Calculations on the Σ13 (320)[001] symmetric tilt grain boundary in CsCl-type IrAl with RPBE (remark: not checked against measurements) yield a grain boundary energy per unit area of 1.350 J m⁻².

Calculations on the Sr4Ti3O10 member of the Ruddlesden-Popper homologous series ((001) film at 0% biaxial strain, space group Cmce, the ideal Ruddlesden-Popper cell's axes a ≤ b) with PBEsol (remark: not checked against measurements) yield a lattice constant a of 3.887 Å, a b-axis lattice constant of 3.887 Å, a lattice constant c of 28.018 Å, a volume per formula unit of 211.61 Å^3 and an average M–X–M angle between connected octahedra of 176.5 deg.

With r2SCAN, we obtain for cleavage through a sheet of Be on Si sites in the (111) plane of Si (space group Fd-3m) (1.95 Be per nm² or 1 per 4 primitive cells of the plane, neutral cell, cut between atomic planes 2.36 Å apart) an energy per unit area to pull the two half-crystals rigidly apart by 0.25 Å of 0.232 J m⁻², an energy per unit area to pull the two half-crystals rigidly apart by 0.45 Å of 0.601 J m⁻², an energy per unit area to pull the two half-crystals rigidly apart by 0.58 Å of 0.866 J m⁻², an energy per unit area to pull the two half-crystals rigidly apart by 0.65 Å of 1.010 J m⁻², an energy per unit area to pull the two half-crystals rigidly apart by 0.9 Å of 1.504 J m⁻² and an energy per unit area to pull the two half-crystals rigidly apart by 1.4 Å of 2.275 J m⁻².

Calculations on fluorine replacing carbon in 4H-SiC (space group P6_3mc) (C site with quasi-cubic stacking, spin magnetic moments of 1 μB in the 0 charge state and 0 μB in the -1 charge state, with the -1 state in a metastable atomic configuration) with DD-r2SCAN (remark: such barriers missed their lab check, and real ones can be far lower) yield a classical barrier for electron capture at charge state 0 (configuration-coordinate diagram) of 0.03 eV and an activation barrier for capture of an electron at charge 0, Marcus model of 0.04 eV.

With scalar-relativistic ωB97M-V, we obtain for an isolated pair of neutral B atoms (lowest electronic state found, relative to the separate atoms) (remark: not checked against measurements) a potential energy of interaction with the atoms 1.2 Å apart of 0.010 eV and a potential energy of interaction with the atoms 1.3 Å apart of -1.695 eV.

Calculations on gaseous PtBr2(CO) (name: dibromo(carbonyl)platinum) with PBE0-D3(BJ)//ωB97X-D3(BJ) (remark: not checked against measurements) yield a vertical ionization energy of 9.32 eV, an adiabatic ionization energy of 9.26 eV, an electron affinity at the fixed neutral geometry of 2.56 eV, an EA_ad of 3.16 eV and an E(neutral) − E(anion) at the anion's equilibrium geometry of 3.60 eV.

With RPBE on rescaled r2SCAN geometries, we obtain for an unsupported Ø 1.07 nm nanowire with [0001] axial orientation, made of TaN (space group P-6m2) (periodic Ta12N12 cell of 24 atoms, current parallel to the wire, at 300 K) (remark: not checked against measurements; functionals differ widely on its moments; another spin state competes) a ballistic electrical conductance for a chemical potential shift of -0.2 eV of 7.74 G₀, a ballistic electrical conductance for a chemical potential shift of -0.1 eV of 10.1 G₀, a ballistic electrical conductance for a chemical potential shift of +0.1 eV of 9.34 G₀ and a ballistic electrical conductance for a chemical potential shift of +0.2 eV of 8.63 G₀.

Calculations on a pair of neutral Cd and In atoms in vacuum (lowest state found, referenced to the free atoms) with scalar-relativistic PBE0 (remark: not checked against measurements) yield a potential energy of interaction with the atoms 0.35 Å apart of 8947.2 eV, a potential energy of interaction with the atoms 0.4 Å apart of 6183.8 eV, a potential energy of interaction with the atoms 0.45 Å apart of 4477.8 eV, a potential energy of interaction with the atoms 0.5 Å apart of 3339.3 eV, a potential energy of interaction with the atoms 0.6 Å apart of 1903.3 eV and a potential energy of interaction with the atoms 0.7 Å apart of 1094.0 eV.

Calculations on N2H4 on the (110) surface of molybdenum precovered with 6.2 bromine atoms per nm² (simulation cell of 1.12 nm² in the surface plane) with rev-vdW-DF2 yield a q_ads (Bader) of 0.10 e, a ΔΦ_ads of -0.47 eV and a highest-frequency harmonic mode of the adsorbate of 3362 cm^-1.

With ωB97X-D3(BJ), we obtain for gaseous SiF2I (name: difluoroiodosilyl radical) a harmonic wave number ν̃ of vibration 1 of 6 in order of increasing energy of 164 cm^-1, a harmonic wave number ν̃ of vibration 2 of 6 in order of increasing energy of 196 cm^-1, a harmonic wave number ν̃ of vibration 3 of 6 in order of increasing energy of 331 cm^-1, a harmonic wave number ν̃ of vibration 4 of 6 in order of increasing energy of 408 cm^-1, a harmonic wave number ν̃ of vibration 5 of 6 in order of increasing energy of 864 cm^-1 and a harmonic wave number ν̃ of vibration 6 of 6 in order of increasing energy of 933 cm^-1.

With r2SCAN-D4//ωB97X-D3(BJ), we obtain for the gas-phase dissociative electron attachment e⁻ + HfBr2 → HfBr + Br⁻ (remark: not checked against measurements) a thermodynamic threshold (T = 0 K) of 1.45 eV.

Calculations on SiF2 adsorbed on β-Si3N4(0001) with 6.0 NH2 and 6.0 NH per nm² (coverage 0.67 per nm², intact) with HSE06-D3//r2SCAN+rVV10 (remark: not checked against measurements; at best metastable, as a reacted form is lower in r2SCAN+rVV10) yield an electronic adsorption energy ΔE_ads, exothermic negative of -1.36 eV.

With ωB97M-V//ωB97X-D3(BJ), we obtain for the gas-phase ion-pair formation e⁻ + SiHF3 → SiF3⁺ + H⁻ + e⁻ (remark: not checked against measurements) a thermodynamic threshold (T = 0 K) of 12.52 eV.

With RPBE on r2SCAN+rVV10 geometries, we obtain for a short-circuited MoN(0001)/GaN(0001)/MoN(0001) capacitor with a wurtzite film and Mo-terminated electrodes (8 cation planes thick, NiAs-type MoN strained to fit the film, single domain) (remark: not checked against measurements; an interface reacted; carriers spilled into the film in r2SCAN+rVV10, so barriers and fields reflect a pinned band edge, not the interface) an out-of-plane electric field in the film (negative when opposite to the polarization) of 3.0 MV/cm.

Calculations on the etch step *Zr + *OH + HCl(g) → *Zr-Cl + H2O(g) (HCl turning OH into H2O) on hydroxylated m-ZrO2 (-111) surface, bridging OH density 4.5 nm⁻² (lateral cell area of 1.33 nm²) with ωB97M-V//r2SCAN+rVV10 (remark: not checked against measurements; no saddle was found) yield a largest cumulative energy rise from any state to a later one on the reaction and desorption pathway of 1.26 eV.

With TASK on r2SCAN geometries, we obtain for heavily doped InP (F-43m) with 3.12% substitution of In by C ([C] = 6.1×10²⁰ cm⁻³) (periodic array of neutral dopants, at the undoped r2SCAN+rVV10 lattice, site symmetry 3m, no spin-orbit coupling) (remark: not checked against measurements; another form is close in energy, and other methods may prefer it) a theoretical mean energy of the minority-spin C p level in the gap (above the valence band edge) of 1.34 eV, a theoretical bottom of the minority-spin C p level in the gap (above the valence band edge) of 1.25 eV, a theoretical top of the minority-spin C p level in the gap (above the valence band edge) of 1.38 eV, a filling of the minority-spin C p level in the gap of 0.0 % and a share on C of the minority-spin C p level in the gap of 29 %.

Calculations on the reaction Ru(CO)* → Ru* + CO* on Ru(10-11) with harmonic transition-state theory on optB88-vdW//rev-vdW-DF2 (remark: the same calculation in rev-vdW-DF2 missed its lab check on barriers) yield a log10(kf/s⁻¹) at 200 °C of 11.8, a log10(kf/s⁻¹) at 300 °C of 12.0, a log10(kf/s⁻¹) at 400 °C of 12.1 and a log10 kb (s⁻¹ per site, unit coverages) at 300 °C of 11.0.

Calculations on Si(OEt)4 adsorbed on bare NiSi(010), in the setting Pnma, whose b is the shortest axis (adsorbed as the whole molecule, 0.44 per square nanometre) with r2SCAN+rVV10 (remark: the thin slab distorts; the surface is metastable, as it has a lower form) yield a shortest bond length between an O atom of the adsorbate and an Ni atom of the surface of 2.21 Å, a shortest bond length between an O atom of the adsorbate and an Si atom of the surface of 1.95 Å, a largest change in carbon-oxygen bond length on adsorption of 0.069 Å, a largest change in silicon-oxygen bond length on adsorption of 0.057 Å and a largest change in carbon-carbon bond length on adsorption of -0.011 Å.

With r2SCAN+rVV10, we obtain for one CH4 molecule in a-SiCN:H (21 at.% H, Si46N32C26H28) (guest stationary in the most stable position of one cell, its centre 1.74 Å from the nearest atom of the empty glass, nearest guest–host pair H–H at 2.13 Å) (remark: the glass is a bond-switching model; bonds of the glass change; for the intact gas, which may also react with the glass; counted from a lower form of the glass) a harmonic vibrational frequency of the guest's 7th highest mode with the glass atoms frozen of 1320 cm^-1, a harmonic vibrational frequency of the guest's 8th highest mode with the glass atoms frozen of 1300 cm^-1, a harmonic vibrational frequency of the guest's 9th highest mode with the glass atoms frozen of 1290 cm^-1, a harmonic vibrational frequency of the guest's 10th highest mode with the glass atoms frozen of 260 cm^-1, a harmonic vibrational frequency of the guest's 11th highest mode with the glass atoms frozen of 230 cm^-1 and a harmonic vibrational frequency of the guest's 12th highest mode with the glass atoms frozen of 170 cm^-1.

Calculations on the aqueous half-reaction [Sn(C2O4)(OH)4]²⁻ + 2 H⁺ + 2 e⁻ ⇌ [Sn(C2O4)(OH)2]²⁻ + 2 H2O (ligand, in any protonation state: oxalate) with r2SCAN-D4/SMD//B3LYP-D4 with 12 explicit outer waters (remark: the method's mean absolute error on like measurements is 0.30 V) yield a standard half-cell reduction potential versus SHE of -0.09 V.

Calculations on the reaction HCHO* → HCO* + H* on Pt(111) with rev-vdW-DF2 (remark: this method missed its lab check) yield a reaction barrier measured from the adsorbed reactant of 0.16 eV and an ETS relative to the gas-phase reactant of -0.55 eV.

Calculations on a pair of neutral Na and Pd atoms in vacuum (lowest state found, referenced to the free atoms) with scalar-relativistic CCSD(T) (remark: not checked against measurements) yield a potential energy of interaction with the atoms 1.2 Å apart of 33.96 eV, a potential energy of interaction with the atoms 1.3 Å apart of 21.26 eV, a potential energy of interaction with the atoms 1.4 Å apart of 13.33 eV, a potential energy of interaction with the atoms 1.5 Å apart of 8.366 eV, a potential energy of interaction with the atoms 1.6 Å apart of 5.147 eV and a potential energy of interaction with the atoms 1.8 Å apart of 1.714 eV.

With r2SCAN with half a core hole, we obtain for an O atom (neighbours Zn at 2.02 Å (which has 4 O), Zn at 2.06 Å (4 O), In at 2.20 Å (6 O)) in a-In–Ga–Zn–O with cation ratio In:Ga:Zn = 5:1:3 (defect-free quenched configuration #3, spectral broadening 1 eV, measured ZnO peak used as the energy calibration standard) (remark: such values missed their lab check; a learned potential made the glass) an O K-edge absorption threshold (taken at a cross-section of 0.25 Mb) of 530.57 eV, a center of gravity of the O K-edge absorption from 528 to 548 eV of 538.24 eV, an O K-edge XAS peak position (1st of 4 peaks) of 533.5 eV, a position of the 2nd of 4 oxygen K-edge absorption peaks of 536.5 eV, an oxygen K-edge NEXAFS peak position (3rd peak out of 4) of 540.9 eV and an O K-edge XAS peak position (4th of 4 peaks) of 543.9 eV.

With PBE0-D3(BJ)//ωB97X-D3(BJ), we obtain for the gas-phase dissociative ionization e⁻ + FeCpMe(CO) → FeCp(CO) + CH3⁺ + 2 e⁻ (remark: not checked against measurements) a thermodynamic threshold (T = 0 K) of 11.72 eV.